Calculations on P substituting for O in monoclinic Ga$_2$O$_3$ (at the O site with 3 Ga neighbors (average distance 1.91 Å), spin moment 0 μB in the +1 charge state and 1 μB in the 0 charge state, with the +1 charge state in a metastable structure) with HSE06 (remark: a lower electronic state was found; one charge is never the lowest (negative U); such energies were too low in their lab check) yield an E$_{abs}$ for electron photoemission to the conduction band from q = 0 (vertical) of 3.38 eV.
Calculations on a missing O atom adjacent to Mg substituting for Hf in monoclinic HfO$_2$ (space group P2$_1$/c, No. 14) (at the O site with 3 Hf neighbors (average distance 2.08 Å), spin moment 1 μB in the +1 charge state and 0 μB in the 0 charge state) with HSE06 (remark: one charge is never the lowest (negative U); the host also self-traps holes; such energies were too low in their lab check) yield a vertical photoionization energy for hole emission from charge state +1 of 2.27 eV.
With HSE06, we obtain for F substituting for O in theta-Al$_2$O$_3$ (at the O site with 3 Al neighbors (average distance 1.79 Å), spin moment 0 μB in the +1 charge state and 1 μB in the 0 charge state, with the +1 charge state in a metastable structure) (remark: one charge is never the lowest (negative U); such energies were too low in their lab check) an E$_{abs}$ for electron photoemission to the conduction band from q = 0 (vertical) of 3.35 eV and a vertical transition energy for radiative hole capture, initial charge state 0 of 3.23 eV.
With r²SCAN, we obtain for Cr substituting for Ti in rutile (TiO$_2$) (spin-polarized, total moment 1 μB at charge state +1 and 2 μB at charge state 0) (remark: depends on the cell's size; the host also self-traps holes; such energies were too low in their lab check) a vertical photoionization energy for hole emission from charge state +1 of 1.41 eV.
Calculations on N on O's site in monoclinic ZrO2 (space group P21/c) (on the O site with 3 Zr neighbours at a mean 2.09 Å, net spin 0 μB at charge +5 and 1 μB at charge +4) with HISS (remark: it has rearranged away from the named sites; an unsure charge correction; the host also self-traps holes; such values missed their lab check) yield a vertical photoionization energy for hole emission from charge state +5 of 2.75 eV.
Calculations on Rh substituting for Hf in HfZrO$_4$ (space group Pc, No. 7) (μ$_{tot}$(q = -3) = 0 μB, μ$_{tot}$(q = -4) = 1 μB, q = -3 in a metastable atomic configuration) with HSE06 (remark: it has rearranged away from the named sites; one charge is never the lowest (negative U); such energies were too low in their lab check) yield an E$_{abs}$ for electron photoemission to the conduction band from q = -4 (vertical) of 2.39 eV.
Calculations on Mn on In's site in bixbyite In2O3 (space group Ia-3) (on the In site with 6 O neighbours at a mean 2.18 Å, net spin 3 μB at charge +1 and 4 μB at charge 0, in a metastable form at charge 0) with HSE06 (remark: such energies were too low in their lab check) yield an E$_{abs}$ for electron photoemission to the conduction band from q = 0 (vertical) of 1.92 eV.